Simulation summary

a fit to the RPA's screening (on r²SCAN's bands) predicts that Sr₆N₃ICl₂ (P3̄m1) has a screening parameter μ of 1.26 Å⁻¹.

a fit to the RPA's screening (on r²SCAN's bands) gives BeInAlS₄ (Pnma) a screening parameter μ of 1.28 Å⁻¹.

a fit to the RPA's screening (on r²SCAN's bands) gives defect chalcopyrite HgAl₂S₄ a screening parameter μ of 1.23 Å⁻¹.

a fit to the RPA's screening (on r²SCAN's bands) predicts that RbSnBr3 (Pnma) has a screening parameter μ of 1.09 Å⁻¹.

a fit to the RPA's screening (on r²SCAN's bands) gives BaSn₂As₂ (P3̄m1) a screening parameter μ of 1.15 Å⁻¹.

a fit to the RPA's screening (on r²SCAN's bands) predicts that K₆BiH₂I (Fm3̄m) has a screening parameter μ of 1.07 Å⁻¹.

a fit to the RPA's screening (on r²SCAN's bands) predicts that Cs₂SrH₄ (I4/mmm) has a screening parameter μ of 1.13 Å⁻¹.

a fit to the RPA's screening (on r²SCAN's bands) gives Rb3LaI6 (R3) a screening parameter μ of 1.09 Å⁻¹.

a fit to the RPA's screening (on r²SCAN's bands) predicts that RbBS₃ (P2₁/c) has a screening parameter μ of 1.25 Å⁻¹.

a fit to the RPA's screening (on r²SCAN's bands) gives Li₄NF (I4₁/a) a screening parameter μ of 1.22 Å⁻¹.

a fit to the RPA's screening (on r²SCAN's bands) predicts that Hg₂MoSe₂ (P3m1) has a screening parameter μ of 1.28 Å⁻¹.

a fit to the RPA's screening (on r²SCAN's bands) predicts that Ra₃As₂S₈ (C2/c) has a screening parameter μ of 1.24 Å⁻¹.

a fit to the RPA's screening (on r²SCAN's bands) gives NaBC (P6₃/mmc) a screening parameter μ of 1.32 Å⁻¹.

a fit to the RPA's screening (on r²SCAN's bands) predicts that senarmontite (Sb₂O₃) has a screening parameter μ of 1.27 Å⁻¹.

a fit to the RPA's screening (on r²SCAN's bands) predicts that Rb2NaInBr6 (Fm-3m) has a screening parameter μ of 1.18 Å⁻¹.

a fit to the RPA's screening (on r²SCAN's bands) gives zinc-blende CdS (F-43m) a screening parameter μ of 1.22 Å⁻¹.

a fit to the RPA's screening (on r²SCAN's bands) gives beta-Cu₂HgI₄ (I4̄2m) a screening parameter μ of 1.17 Å⁻¹.

a fit to the RPA's screening (on r²SCAN's bands) gives NaZn2InS4 (R-3m) a screening parameter μ of 1.26 Å⁻¹.

a fit to the RPA's screening (on r²SCAN's bands) gives Rb₂InAlH₄ (Pmma) a screening parameter μ of 1.04 Å⁻¹.

a fit to the RPA's screening (on r²SCAN's bands) predicts that Ba₂HgAs₂ (Cmce) has a screening parameter μ of 1.12 Å⁻¹.

a fit to the RPA's screening (on r²SCAN's bands) gives KNa2P (Fm-3m) a screening parameter μ of 1.10 Å⁻¹.

a fit to the RPA's screening (on r²SCAN's bands) predicts that AlPS4 (P-42c) has a screening parameter μ of 1.22 Å⁻¹.

a fit to the RPA's screening (on r²SCAN's bands) predicts that Cs₂AgRhCl₆ (Fm3̄m) has a screening parameter μ of 1.25 Å⁻¹.

a fit to the RPA's screening (on r²SCAN's bands) predicts that ZnAl₃TiN₅ (R3m) has a screening parameter μ of 1.40 Å⁻¹.